DFT results

We ran RPA@PBEsol//r²SCAN+rVV10 on EtSH adsorbed on chlorinated monoclinic HfO2(-111), with 2.3 terminal Cl and 6.9 bridging Cl per nm² (molecular adsorbate, areal density 0.76 nm⁻²) (remark: not checked against measurements) and found that its electronic adsorption energy ΔE_ads, exothermic negative is -0.31 eV.

When HfCl4 on the bare (111) surface of bixbyite In2O3 (molecular adsorbate, areal density 0.56 nm⁻²) is calculated with RPA+rSE@PBEsol//r²SCAN+rVV10 (remark: not checked against measurements; partly dissociated, with a bond stretched by over 18%; at best metastable, as a reacted form is lower in r2SCAN+rVV10), the electronic adsorption energy ΔE_ads, exothermic negative is -2.67 eV.

When MoO2I2 on Si-terminated tetragonal MoSi2(112) is calculated with optB88-vdW//rev-vdW-DF2 (remark: the same calculation in rev-vdW-DF2 missed its lab check; the surface itself rearranges; some starts fell apart, so it may be short-lived), the adsorbate binding energy (negative = attractive) is -3.28 eV and the reaction energy to form it from solid molybdenum and gaseous HI, H2O and H2 is -4.19 eV.

When acetone adsorbed on amorphous Si2N2O with 1.7 NH2, 3.4 OH and 3.4 NH per nm² (molecular adsorbate, areal density 0.85 nm⁻²) is calculated with ωB97M-V//r²SCAN+rVV10 (remark: not checked against measurements; one small patch, and a learned potential made the glass; the surface is metastable, as it has a lower form), the electronic adsorption energy ΔE_ads, exothermic negative is -1.08 eV.

When bare m-ZrO2(-111) with adsorbed SiH2I2 (molecular adsorbate, areal density 0.75 nm⁻²) is calculated with rev-vdW-DF2//r²SCAN+rVV10 (remark: not checked against measurements; partly dissociated, with a bond stretched by over 18%; at best metastable, as a reacted form is lower in r2SCAN+rVV10), the electronic adsorption energy ΔE_ads, exothermic negative is -1.57 eV.

When dicobalt hexacarbonyl tert-butylacetylene adsorbed on Ge(100)-(2×1), with one H on each dimer atom (molecular adsorbate, areal density 0.78 nm⁻²) is calculated with r²SCAN+rVV10 (remark: not checked against measurements), the electronic adsorption energy ΔE_ads, exothermic negative is -0.65 eV.

We ran ωB97M-V//r²SCAN+rVV10 on SiH4 precursor or reactant on a dried a-SiO2 film surface with strained, exposed Si and 1.4 free OH/nm² (molecular adsorbate, areal density 0.69 nm⁻²) (remark: the same calculation in r2SCAN+rVV10 missed its lab check; one small patch, and a learned potential made the glass; the surface is metastable, as it has a lower form; at best metastable, as a reacted form is lower in r2SCAN+rVV10) and found that its electronic adsorption energy ΔE_ads, exothermic negative is -0.31 eV.

When AlH2Cl adsorbed on IrAl(110) exposing both Al and Ir atoms is calculated with optB88-vdW//rev-vdW-DF2 (remark: the same calculation in rev-vdW-DF2 missed its lab check; a bond is so stretched that an adsorbate may be little more than its pieces), the adsorbate binding energy (negative = attractive) is -3.40 eV and the formation energy (reference species: Al(s), HCl(g), H2(g)) is -3.79 eV.